TaRh (space group P4/nmm), (001) surface, 17.9 Å film
functional: PBEsol
E_surf: 3.2 J/m²

tetragonal TaNbPd(100) surface (space group P4/nmm, No. 129), 6.5 Å film
functional: HSEsol+SOC
remark: doubtful: it includes the strain energy of another functional's geometry
E_surf: 3.0 J/m²

BaScCuTe3 (space group P21/m), (110) surface, 7.6 Å film
functional: mBEEF
ionization energy: 4.4 eV

trigonal Zn2Al3 (space group P-3m1, No. 164), neutral B at an interstitial site (B_{i}), 35-atom cell
functional: r²SCAN
N(E) within ~0.4 eV of EF: 0.306 states/eV per atom